Compound & Case & Functional & Remark & Result \\
\hline
Si(NHSiH$_{3}$)$_{2}$(OH)-NHSiH$_{3}$ + NH$_{3}$ reaction in water (Si–N bond breaking, silicon nitride cluster model) & associative pathway, 3 additional explicit waters, etchant concentration 1 mol/L & ωB97M-V/SMD//B3LYP-D4 & this method missed its lab check; ωB97M-V's Si-N barriers are far below those from measured etch rates & free energy of activation ΔG$_{act}$ (25 °C, max. rise from reactants or any prior minimum) 89.4 kJ mol⁻¹; log10 of the Eyring rate constant per bond (s⁻¹) at 25 °C and 1 M etchant -2.9; base-10 logarithm of the second-order rate constant per bond in L/(mol·s) from the Eyring equation at 25 °C and infinite dilution -2.9 \\
wet-chemical step in which aqueous OH⁻ breaks the Si-F bond on post-halogen-etch silicon (modeled as the cluster SiH(SiH$_{3}$)$_{2}$-F) & associative pathway, 3 additional explicit waters, etchant concentration 1 mol/L & ωB97M-V/SMD//B3LYP-D4 & this method missed its lab check; rough, as its top isn't a saddle & free energy of activation ΔG$_{act}$ (25 °C, max. rise from reactants or any prior minimum) 33.8 kJ mol⁻¹; log10 of the Eyring rate constant per bond (s⁻¹) at 25 °C and 1 M etchant 6.9 \\
H$_{2}$SO$_{4}$-assisted hydrolysis of the Si–N bond in the silicon nitride cluster model Si(NH$_{2}$)$_{2}$(OH)-NHSiH$_{3}$ in aqueous solution & 3 more waters included explicitly, 1 mol dm⁻³ etchant with its components already associated, proceeds associatively, not by the lowest path found & ωB97M-V/C-PCM//B3LYP-D4 & this method missed its lab check; ωB97M-V's Si-N barriers are far below those from measured etch rates & free energy of activation ΔG$_{act}$ (25 °C, max. rise from reactants or any prior minimum) 51.4 kJ mol⁻¹ \\
aqueous cleavage of the Si-Si bond of SiH2(OH)-SiH2BH3⁻ (a cluster model of boron-doped silicon) by water & +3 explicit H2O, pure H2O, direct, no adduct & PBE0-D3(BJ)/SMD//B3LYP-D4 & this method missed its lab check & free energy of activation ΔG$_{act}$ (25 °C, max. rise from reactants or any prior minimum) 166.1 kJ mol⁻¹; common logarithm of the transition-state theory (TST) rate per bond per second in pure water at 25 °C -16.3 \\
Si–O bond cleavage in Si(OH)$_{2}$F-OSiH$_{3}$ (a cluster model of SiO$_{2}$) by H$_{3}$PO$_{4}$ together with H$_{3}$O⁺ in aqueous solution & 3 extra explicit H2O, [preassociated etchant] = 1 M, associative mechanism & LC-ωPBE-D3(BJ)/SMD//B3LYP-D4 & this method missed its lab check & free energy of activation ΔG$_{act}$ (25 °C, max. rise from reactants or any prior minimum) 59.7 kJ mol⁻¹; log10 of the Eyring rate constant per bond (s⁻¹) at 25 °C and 1 M preassociated etchant 2.3 \\
aqueous cleavage of the Si-O bond of Si(OH)-O at a corner of the cage Si4O6, whose other corners bear H (a cluster model of SiO2) by HF2⁻ & associative pathway, 3 additional explicit waters, etchant concentration 1 mol/L & LC-ωPBE-D3(BJ)/SMD//B3LYP-D4 & this method missed its lab check & free energy of activation ΔG$_{act}$ (25 °C, max. rise from reactants or any prior minimum) 38.9 kJ mol⁻¹; log10 of the Eyring rate constant per bond (s⁻¹) at 25 °C and 1 M etchant 6.0 \\
cleavage of the Si–O bond in SiF$_{3}$-OSi(CH$_{3}$)$_{3}$ (a model cluster for a silylated oxide or low-k dielectric) by aqueous OH⁻ & associative pathway, 3 additional explicit waters, etchant concentration 1 mol/L & ωB97M-V/C-PCM//B3LYP-D4 & this method missed its lab check & free energy of activation ΔG$_{act}$ (25 °C, max. rise from reactants or any prior minimum) 70.3 kJ mol⁻¹; log10 of the Eyring rate constant per bond (s⁻¹) at 25 °C and 1 M etchant 0.5 \\
aqueous cleavage of the Si-H bond of Si(SiH3)3-H (a cluster model of silicon) by HF with acetic acid & with 3 extra waters treated explicitly, 1 mol L⁻¹ preassembled etchant, direct pathway involving no adduct & PBE0-D3(BJ)/SMD//B3LYP-D4 & this method missed its lab check & free energy of activation ΔG$_{act}$ (25 °C, max. rise from reactants or any prior minimum) 89.2 kJ mol⁻¹; log10 of the Eyring rate constant per bond (s⁻¹) at 25 °C and 1 M preassociated etchant -2.8 \\
cleavage of the Sn–O bond by HF in water for the Sn(OH)$_{3}$-OSn(OH)$_{3}$ cluster model of SnO$_{2}$ & extra explicit waters: 4, etchant: 1 M, path: new group binds to the metal first & PBE0-D3(BJ)/SMD//B3LYP-D4 & this method missed its lab check; the metal has fewer neighbors than in many solids, so may react far more easily than its film; the metal may hold too few waters; ωB97M-V's barriers on metals are below measured ones; forms with a further bridge, which can be much lower, were left out & free energy of activation ΔG$_{act}$ (25 °C, max. rise from reactants or any prior minimum) 54.8 kJ mol⁻¹; log10 of the Eyring rate constant per bond (s⁻¹) at 25 °C and 1 M etchant 3.2 \\
SiH$_{2}$(NH$_{2}$)–NHSiH$_{3}$ + HF/H$_{3}$O⁺ reaction in water (Si–N cleavage, cluster model of H-rich nitride or polysilazane) & 3 extra explicit H2O, [preassociated etchant] = 1 M, associative mechanism & DLPNO-CCSD(T)/CBS//B3LYP-D4 plus ωB97M-V/SMD solvation & this method missed its lab check; probably overstates the barrier, as another protonated group would leave first; ωB97M-V's Si-N barriers are far below those from measured etch rates & free energy of activation ΔG$_{act}$ (25 °C, max. rise from reactants or any prior minimum) 28.5 kJ mol⁻¹; log10 of the Eyring rate constant per bond (s⁻¹) at 25 °C and 1 M preassociated etchant 7.8 \\
Si–O bond scission in aqueous SiF$_{3}$-OSi(OH)$_{3}$, a molecular model of SiO$_{2}$, by H2O with the aid of NH$_{3}$ & microsolvated by 3 extra waters, 1 mol/L etchant, associative route, not the most favorable path found & r2SCAN-D4/SMD//B3LYP-D4 & this method missed its lab check & free energy of activation ΔG$_{act}$ (25 °C, max. rise from reactants or any prior minimum) 64.1 kJ mol⁻¹ \\
neutral Ge–Si bond hydrolysis in GeH(OH)$_{2}$–SiH$_{3}$ (SiGe cluster model) in water & +3 explicit H2O, pure H2O, direct, no adduct & ωB97M-V/SMD//B3LYP-D4 & this method missed its lab check; ωB97M-V's barriers for Ge and SiGe are far above those from measured etch rates & free energy of activation ΔG$_{act}$ (25 °C, max. rise from reactants or any prior minimum) 165.2 kJ mol⁻¹; common logarithm of the transition-state theory (TST) rate per bond per second in pure water at 25 °C -16.1 \\
Si-Si bond scission by HF(aq) in Si(GeH$_{3}$)$_{2}$(OH)-SiH$_{3}$ (a molecular model of SiGe) & associative pathway, 3 additional explicit waters, etchant concentration 1 mol/L & r2SCAN-D4/SMD//B3LYP-D4 & this method missed its lab check & free energy of activation ΔG$_{act}$ (25 °C, max. rise from reactants or any prior minimum) 97.3 kJ mol⁻¹; log10 of the Eyring rate constant per bond (s⁻¹) at 25 °C and 1 M etchant -4.3 \\
Si(CH$_{3}$)$_{3}$–OSiH$_{3}$ + H$_{3}$O⁺(aq) (Si–O acid hydrolysis, low-k OSG cluster model) & microsolvated by 3 extra waters, 1 mol/L etchant, associative route, not the most favorable path found & r2SCAN-D4/SMD//B3LYP-D4 & this method missed its lab check; probably too high, as the hydronium must stay beside the bond & free energy of activation ΔG$_{act}$ (25 °C, max. rise from reactants or any prior minimum) 105.6 kJ mol⁻¹ \\
HF-induced B–O bond rupture in aqueous solution for the borosilicate glass model B(OH)$_{2}$-OSi(OH)$_{3}$ & associative pathway, 3 additional explicit waters, etchant concentration 1 mol/L & ωB97M-V/SMD//B3LYP-D4 & this method missed its lab check & free energy of activation ΔG$_{act}$ (25 °C, max. rise from reactants or any prior minimum) 50.6 kJ mol⁻¹; log10 of the Eyring rate constant per bond (s⁻¹) at 25 °C and 1 M etchant 3.9; base-10 logarithm of the second-order rate constant per bond in L/(mol·s) from the Eyring equation at 25 °C and infinite dilution 3.9 \\
the aqueous cleavage of the Si-O bond of Si(OH)-O at a corner of the prism Si6O9, on the edge between its two triangles, whose other corners bear H (a cluster model of SiO2) by acid hydrolysis with H3O⁺ & 3 further explicit waters, etchant at 1 mol/L, an alternative to the lowest path found, associative path & PBE0-D3(BJ)/SMD//B3LYP-D4 & this method missed its lab check; probably too high, as the hydronium must stay beside the bond & free energy of activation ΔG$_{act}$ (25 °C, max. rise from reactants or any prior minimum) 107.7 kJ mol⁻¹ \\